* Ti8Ni2AgPd in I4/mmm: r2SCAN+rVV10 formation enthalpy -0.27 eV/atom